Computed values

1. amorphous ZrO2: r2SCAN+rVV10 (remark: a learned potential made the glass) harmonic heat capacity (500 K) 0.544 J/(g K), harmonic heat capacity (600 K) 0.561 J/(g K)
2. amorphous Si75Zr25 oxynitride with 59% N: r2SCAN+rVV10 (remark: a learned potential made the glass) harmonic heat capacity (500 K) 0.762 J/(g K), harmonic heat capacity (600 K) 0.810 J/(g K)
3. amorphous Ti69Nb19Hf12 oxide: r2SCAN+rVV10 (remark: a learned potential made the glass) harmonic heat capacity (100 K) 0.199 J/(g K), harmonic heat capacity (150 K) 0.318 J/(g K), harmonic heat capacity (200 K) 0.411 J/(g K), harmonic heat capacity (250 K) 0.482 J/(g K), harmonic heat capacity (300 K) 0.535 J/(g K), harmonic heat capacity (400 K) 0.603 J/(g K)
4. amorphous silicon-nitrogen-hydrogen (72 at.% Si, 5 at.% N and 23 at.% H, 2.195 g/cc): r2SCAN+rVV10 (remark: a learned potential made the glass) harmonic heat capacity (100 K) 0.302 J/(g K), harmonic heat capacity (150 K) 0.475 J/(g K), harmonic heat capacity (200 K) 0.615 J/(g K), harmonic heat capacity (250 K) 0.722 J/(g K), harmonic heat capacity (300 K) 0.800 J/(g K), harmonic heat capacity (400 K) 0.904 J/(g K)
5. amorphous Si-N (35 at.% N, balance Si, 2.403 g/cc): r2SCAN+rVV10 (remark: a learned potential made the glass) harmonic heat capacity (500 K) 0.909 J/(g K), harmonic heat capacity (600 K) 0.953 J/(g K)
6. amorphous hafnium zirconium oxide (Hf0.89Zr0.11O2): r2SCAN+rVV10 (remark: a learned potential made the glass) harmonic heat capacity (100 K) 0.118 J/(g K), harmonic heat capacity (150 K) 0.177 J/(g K), harmonic heat capacity (200 K) 0.223 J/(g K), harmonic heat capacity (250 K) 0.257 J/(g K), harmonic heat capacity (300 K) 0.282 J/(g K), harmonic heat capacity (400 K) 0.315 J/(g K)
7. amorphous Si87Mg13 oxynitride with 66% N: r2SCAN+rVV10 (remark: a learned potential made the glass) harmonic heat capacity (500 K) 0.973 J/(g K), harmonic heat capacity (600 K) 1.04 J/(g K)
8. amorphous Ga0.76Zn0.24O1.38: r2SCAN+rVV10 (remark: a learned potential made the glass) harmonic heat capacity (500 K) 0.581 J/(g K), harmonic heat capacity (600 K) 0.601 J/(g K)
9. amorphous Co54Fe31Hf15: r2SCAN (remark: a learned potential made the glass; some cells are partly ordered) harmonic heat capacity (500 K) 0.320 J/(g K), harmonic heat capacity (600 K) 0.323 J/(g K)
10. amorphous Si-C (33 at.% C, balance Si, 2.599 g/cc): r2SCAN+rVV10 (remark: a learned potential made the glass) harmonic heat capacity (100 K) 0.217 J/(g K), harmonic heat capacity (150 K) 0.393 J/(g K), harmonic heat capacity (200 K) 0.541 J/(g K), harmonic heat capacity (250 K) 0.657 J/(g K), harmonic heat capacity (300 K) 0.746 J/(g K), harmonic heat capacity (400 K) 0.864 J/(g K)
11. Fe0.48Y0.19Co0.17Ga0.16 glass: r2SCAN (remark: a learned potential made the glass) harmonic heat capacity (100 K) 0.241 J/(g K), harmonic heat capacity (150 K) 0.305 J/(g K), harmonic heat capacity (200 K) 0.336 J/(g K), harmonic heat capacity (250 K) 0.352 J/(g K), harmonic heat capacity (300 K) 0.361 J/(g K), harmonic heat capacity (400 K) 0.371 J/(g K)
12. amorphous Al63Sc23Si14 oxynitride with 50% N: r2SCAN+rVV10 (remark: a learned potential made the glass) harmonic heat capacity (100 K) 0.207 J/(g K), harmonic heat capacity (150 K) 0.369 J/(g K), harmonic heat capacity (200 K) 0.514 J/(g K), harmonic heat capacity (250 K) 0.632 J/(g K), harmonic heat capacity (300 K) 0.726 J/(g K), harmonic heat capacity (400 K) 0.855 J/(g K)
13. amorphous La0.35Al0.33Hf0.32O1.66: r2SCAN+rVV10 (remark: a learned potential made the glass) harmonic heat capacity (500 K) 0.419 J/(g K), harmonic heat capacity (600 K) 0.433 J/(g K)
14. amorphous Mo58Ti16P14Nb12: r2SCAN (remark: a learned potential made the glass) harmonic heat capacity (100 K) 0.180 J/(g K), harmonic heat capacity (150 K) 0.237 J/(g K), harmonic heat capacity (200 K) 0.266 J/(g K), harmonic heat capacity (250 K) 0.282 J/(g K), harmonic heat capacity (300 K) 0.291 J/(g K), harmonic heat capacity (400 K) 0.302 J/(g K)
15. amorphous Ti60Nb26Hf14 oxide: r2SCAN+rVV10 (remark: a learned potential made the glass) harmonic heat capacity (100 K) 0.190 J/(g K), harmonic heat capacity (150 K) 0.302 J/(g K), harmonic heat capacity (200 K) 0.392 J/(g K), harmonic heat capacity (250 K) 0.459 J/(g K), harmonic heat capacity (300 K) 0.509 J/(g K), harmonic heat capacity (400 K) 0.574 J/(g K)
16. amorphous Hf76Al24 oxide: r2SCAN+rVV10 (remark: a learned potential made the glass) harmonic heat capacity (500 K) 0.366 J/(g K), harmonic heat capacity (600 K) 0.380 J/(g K)
17. amorphous In0.53Al0.3Ga0.11Si0.06O1.53: r2SCAN+rVV10 (remark: a learned potential made the glass) harmonic heat capacity (500 K) 0.538 J/(g K), harmonic heat capacity (600 K) 0.559 J/(g K)
18. amorphous Se0.55As0.28Ge0.17: r2SCAN+rVV10 (remark: a learned potential made the glass) harmonic heat capacity (100 K) 0.220 J/(g K), harmonic heat capacity (150 K) 0.265 J/(g K), harmonic heat capacity (200 K) 0.288 J/(g K), harmonic heat capacity (250 K) 0.300 J/(g K), harmonic heat capacity (300 K) 0.307 J/(g K), harmonic heat capacity (400 K) 0.315 J/(g K)
19. amorphous Ga0.74Al0.26Ox: r2SCAN+rVV10 (remark: a learned potential made the glass) harmonic heat capacity (500 K) 0.655 J/(g K), harmonic heat capacity (600 K) 0.682 J/(g K)
20. amorphous ZnInSnOx (Zn:In:Sn = 45:34:21): r2SCAN+rVV10 (remark: a learned potential made the glass) harmonic heat capacity (100 K) 0.186 J/(g K), harmonic heat capacity (150 K) 0.268 J/(g K), harmonic heat capacity (200 K) 0.330 J/(g K), harmonic heat capacity (250 K) 0.375 J/(g K), harmonic heat capacity (300 K) 0.407 J/(g K), harmonic heat capacity (400 K) 0.447 J/(g K)
21. amorphous Hf0.48Nb0.22La0.2Ba0.1O1.91: r2SCAN+rVV10 (remark: a learned potential made the glass) harmonic heat capacity (100 K) 0.146 J/(g K), harmonic heat capacity (150 K) 0.209 J/(g K), harmonic heat capacity (200 K) 0.256 J/(g K), harmonic heat capacity (250 K) 0.291 J/(g K), harmonic heat capacity (300 K) 0.316 J/(g K), harmonic heat capacity (400 K) 0.349 J/(g K)
22. amorphous Sb40Se32Te28: r2SCAN+rVV10 (remark: a learned potential made the glass) harmonic heat capacity (100 K) 0.184 J/(g K), harmonic heat capacity (150 K) 0.205 J/(g K), harmonic heat capacity (200 K) 0.214 J/(g K), harmonic heat capacity (250 K) 0.219 J/(g K), harmonic heat capacity (300 K) 0.221 J/(g K), harmonic heat capacity (400 K) 0.224 J/(g K)
23. amorphous Al70Si30 oxynitride with 50% N: r2SCAN+rVV10 (remark: a learned potential made the glass) harmonic heat capacity (100 K) 0.201 J/(g K), harmonic heat capacity (150 K) 0.368 J/(g K), harmonic heat capacity (200 K) 0.519 J/(g K), harmonic heat capacity (250 K) 0.647 J/(g K), harmonic heat capacity (300 K) 0.751 J/(g K), harmonic heat capacity (400 K) 0.900 J/(g K)
24. Co0.65B0.15Hf0.14Cr0.06 glass: r2SCAN (remark: a learned potential made the glass) harmonic heat capacity (100 K) 0.188 J/(g K), harmonic heat capacity (150 K) 0.253 J/(g K), harmonic heat capacity (200 K) 0.289 J/(g K), harmonic heat capacity (250 K) 0.311 J/(g K), harmonic heat capacity (300 K) 0.325 J/(g K), harmonic heat capacity (400 K) 0.341 J/(g K)